{"compound": "gaseous Rh(CO)4", "system": "name: tetracarbonylrhodium", "method": "PBE0-D3(BJ)//ωB97X-D3(BJ)", "remark": "not checked against measurements", "vertical ionization energy [eV]": 7.56, "adiabatic ionization energy [eV]": 6.70, "vertical electron affinity [eV]": 2.02, "adiabatic electron affinity [eV]": 2.70, "anion vertical detachment energy [eV]": 3.49}